rhombohedral LaAlO3 (R-3c, rhombohedral), Li_i diffusion, path: the lowest for long-range travel, charge +1; r²SCAN (remark: rough, as the host's stress is far from linear; depends on the cell's size; it may have changed its form; not checked against measurements); activation energy for migration in the most favorable orientation, uniaxially stressed along [100] to +1% strain 0.536 eV